Simulation summary

Crystal  Space group  Functional  Energy of formation [eV per atom]
Ca3Au5  P-62m  r2SCAN  -0.80
Sr4MgIn  No. 15  r2SCAN  -0.17
Ni2CoNpO8  Cmmm  r2SCAN+U  -1.58
Li2MnSnCl6  R3  r2SCAN+U  -1.62